Calculated properties

Task: estimate the HSE result for LiReO4 in I41/acd.
Answer: computed minimum direct band gap 5.58 eV

Task: estimate the HSE result for tetragonal Cs2GaAlTe4 in I-42m, No. 121.
Answer: computed minimum direct band gap 2.48 eV and bandgap calculated with spin–orbit coupling (SOC) 1.79 eV

Q: What does HSE give for rhombohedral CsPt2Te3 in R-3m, No. 166?
A: The computed minimum direct band gap is 1.11 eV and the bandgap calculated with spin–orbit coupling (SOC) is 0.91 eV.

Task: estimate the HSE result for AuVO4 in P21/m.
Answer: computed minimum direct band gap 2.65 eV and bandgap calculated with spin–orbit coupling (SOC) 2.35 eV

Q: What does HSE give for triclinic K8Zn8Mo12O47(O2) in P1, No. 1?
A: The computed minimum direct band gap is 4.78 eV and the bandgap calculated with spin–orbit coupling (SOC) is 4.78 eV.

Task: estimate the HSE result for orthorhombic La5Nd3O12 in I212121, No. 24 (remark: 4f levels left out).
Answer: computed minimum direct band gap 5.00 eV

Task: estimate the HSE result for clinopyroxene ZnSiO3.
Answer: computed minimum direct band gap 5.70 eV

Task: estimate the r2SCAN+U result for triclinic Cs4CoFe4AlGe6O24 in P-1, No. 2.
Answer: computed minimum direct band gap 0.96 eV